At the r2SCAN+rVV10 level, LaSe2 (I4/mmm) shows an average partial charge on lanthanum by Bader partitioning of 1.83 e and an average partial charge on selenium by Bader partitioning of -0.92 e.

According to r2SCAN, Sc3Cu2Au (P-3m1) has an average partial charge on scandium by Bader partitioning of 1.56 e, an average partial charge on copper by Bader partitioning of -1.31 e and an average partial charge on gold by Bader partitioning of -2.06 e.

According to r2SCAN, Co2Ni6Ir (C2/m) has an elastic constant C44 of 164 GPa, an elastic constant C55 of 95.5 GPa, an elastic constant C66 of 148 GPa, an elastic constant C15 of 27.7 GPa, an elastic constant C25 of 20.9 GPa and an elastic constant C35 of -37.8 GPa.

According to r2SCAN+U, BaV2MoO8 (C2/m) has an electron band mass of 14.00 m_0.

At the r2SCAN+U level, Sr2Ca2CoFe3O12 (Pm) shows an occupation n_3d per Co atom of 6.7, a band center ε_3d − EF of occupied Co states of -5.18 eV, an occupation n_3d per Fe atom of 5.6, a band center ε_3d − EF of occupied Fe states of -6.06 eV, an occupation n_2p per O atom of 5.1 and a band center ε_2p − EF of occupied O states of -2.69 eV.

At the r2SCAN+U level, Tl2CuCdF6 (I4/mmm) shows an average partial charge on thallium by Bader partitioning of 0.89 e, an average partial charge on copper by Bader partitioning of 1.44 e, an average partial charge on cadmium by Bader partitioning of 1.49 e and an average partial charge on fluorine by Bader partitioning of -0.79 e.

At the r2SCAN level, V3Rh2Pt (P4/mmm) shows an enthalpy of formation of -0.48 eV atom⁻¹.

At the r2SCAN level, ScRuAl (Pnma) shows a ρλ along the worst axis of 22.4 ×10⁻¹⁶ Ω m².

At the r2SCAN+U+rVV10 level, CsFe2Cl6 (C2) shows an average partial charge on cesium by Bader partitioning of 0.90 e, an average partial charge on iron by Bader partitioning of 1.45 e and an average partial charge on chlorine by Bader partitioning of -0.63 e.

At the r2SCAN level, RbAgTcF6 (P-31c) shows a magnetic moment per atom of 0.33 μB per atom.

At the r2SCAN level, La2MgAg (P4/mmm) shows a mean La Bader volume of 29.2 Å³, a mean Mg Bader volume of 25.6 Å³ and a mean Ag Bader volume of 34.0 Å³.

At the r2SCAN level, Ca5Mg4In (P4/mmm) shows an absorption cross section per particle volume (C_abs/V) for a small sphere immersed in water, 400 to 700 nm of 32 μm²/μm³ and an absorption cross section per particle volume (C_abs/V) for a small sphere immersed in water, 700 to 1350 nm of 7.5 μm²/μm³.

At the r2SCAN level, Ni9IrGa2 (P4/mmm) shows a theoretical bandgap of 0.00 eV.

At the r2SCAN level, La2ScZn (Imm2) shows an average partial charge on lanthanum by Bader partitioning of 0.54 e, an average partial charge on scandium by Bader partitioning of 0.50 e and an average partial charge on zinc by Bader partitioning of -1.57 e.

According to HSE06, Ca2YWO6 (P21/c) has a max. abs. magnetic moment per W atom (within atomic spheres) of 0.43 Bohr magnetons.

At the HSE06 level, Cs2UI2Cl4 (I4/mmm) shows a theoretical minimum vertical gap between the valence and conduction bands of 3.08 eV.

At the r2SCAN level, Ni4PtSn (P6/mmm) shows a closest Ni–Ni contact distance of 2.38 Å and a minimum platinum–tin bond distance d_min of 2.63 Å.

According to r2SCAN+rVV10, Rb5NbS4F2 (Amm2) has an electron band mass of 2.60 m_0.

According to r2SCAN shifted to the HSE06 gap, SrSbF5 (Pbcm) has an E_onset (direct absorption, α = 1/μm) of 6.49 eV, a theoretical E_onset − Eg of 0.30 eV, an E_onset (direct absorption, α = 10/μm) of 6.59 eV, an α_direct at λ = 589 nm of 0.00 per μm and an ideal solar cell efficiency for a 0.5 μm thick absorber with direct absorption only of 0.0 %.

At the r2SCAN+rVV10 level, HfTaTe4 (C2/m) shows a ρλ along the worst axis of 126 ×10⁻¹⁶ Ω m².

According to r2SCAN, Y6GaAl5 (Cmmm) has an occupation n_4d per Y atom of 2.2, a band center ε_4d − EF of occupied Y states of -2.18 eV, an occupation n_4s per Ga atom of 1.2, a band center ε_4s − EF of occupied Ga states of -6.59 eV, an occupation n_4p per Ga atom of 2.2 and a band center ε_4p − EF of occupied Ga states of -2.26 eV.

At the r2SCAN+rVV10 level, Bi4VTe7 (P-3m1) shows a Pugh's ratio B/G of 1.61, a longitudinal speed of sound of 2.79 km s⁻¹, a transverse sound velocity of 1.62 km s⁻¹, an average sound velocity of 1.80 km s⁻¹, a Debye temperature θD of 167 K and a glass limit of κ_lat of 0.33 W m⁻¹ K⁻¹.

At the r2SCAN level, Y3SnN (Cmcm) shows an enthalpy of formation of -1.17 eV atom⁻¹.

At the r2SCAN level, LaNbPt2Sn2 (Pmn21) shows a VB1–VB2 splitting of 0.15 eV.

According to r2SCAN, Nb2Ge (Pnma) has an elastic constant C44 of 111 GPa, an elastic constant C55 of 82.5 GPa and an elastic constant C66 of 142 GPa.

According to r2SCAN, La4ZnSi (F-43m) has an electron count per formula unit in the interstitial region of 0.21.

At the r2SCAN level, LiEu4(CN2)3I3 (P63/mmc) shows a spontaneous magnetization of 0.97 T.

According to r2SCAN, CaTi4S8 (C2/m) has a modulus of rigidity of 29.8 GPa, an elastic modulus of 74.2 GPa, a Poisson's ratio of 0.24, a ρ_calc of 2.90 g/cm3, a bulk modulus of 45.1 GPa and an A^U of 1.7.

At the r2SCAN+U level, MgZn2V3O8 (C2/m) shows a logarithmic volume derivative of the magnetic moment of 0.16 and a bulk modulus of 178 GPa.

At the r2SCAN level, Sr3Ga3TaSi2O14 (P321) shows a hole effective mass mh* in the (001) plane of 20 m_0 and a hole effective mass along the c axis of 2.3 m_0.

At the r2SCAN+rVV10 level, CsRbGeSeS2 (C2/m) shows a Vzz(Cs) of 5.71 ×10²¹ V/m², an EFG asymmetry parameter η at the Cs site of 0.63, a magnitude of CQ(Cs) of 0.474 MHz, a max. NQR freq. (Cs) of 0.097 MHz, a Vzz(Rb) of 2.77 ×10²¹ V/m² and an EFG asymmetry parameter η at the Rb site of 0.67.

According to r2SCAN, SrYZn4 (P6/mmm) has a Sr 4d partial density of states at the Fermi level per eV per Sr atom of 0.68, an Y 4d partial density of states at the Fermi level per eV per Y atom of 0.98 and a Zn 3d partial density of states at the Fermi level per eV per Zn atom of 0.006.